Computed values

When tetragonal AlMo₂Ti₃ (P4/mmm) is calculated with SCAN+rVV10 (remark: doubtful: it includes the strain energy of another functional's geometry), the formation energy per atom is -0.3 eV per atom. We ran DFT (r2SCAN) on the trigonal HfScN(112̄0) surface (P3m1) (film 4.8 angstroms in thickness) and found that its average nearest-neighbor distance ⟨dNN⟩ is 2.083 Å, its height difference between the highest and lowest nuclei in the film is 3.229 Å and its shortest nearest-neighbor distance is 1.997 Å. We ran DFT (r2SCAN) on the tetragonal Al₃AgNi₂(110) surface (P4/mmm) (film 6.1 angstroms in thickness) and found that its DOS within ~0.2 eV of EF is 0.344 states/eV per atom. We ran DFT-PBEsol on monoclinic Bi₂In₂Cu (C2/c) and found that its DOS within ~0.4 eV of EF is 0.384 states/eV per atom. We ran DFT-PBEsol on an oxygen substitutional on nitrogen (O_N) (site 1 of 2) in rhombohedral ZrHf₂N₂ (R3m) (site fraction 1/14) and found that its DOS within ~0.4 eV of EF is 0.584 states/eV per atom. We ran DFT-PBEsol on a neutral In vacancy (site 1 of 2) in In2Ga3BAs6 (Pmm2) (24-atom cell, from the pure elements) and found that its formation energy E_f is 2.1 eV. When a cadmium substitutional on magnesium (Cd_Mg) (next to 4 In and 8 Mg) in tetragonal ordered Mg₃In₀.₅Al₀.₅ (P4/mmm) (site fraction 1/24) is calculated with PET-OMat-S (machine-learned potential), the substitutional energy is 0.0 eV. When monoclinic PbHgSSe (P2/m) is calculated with DFT-PBEsol, the formation energy per atom is -0.2 eV per atom.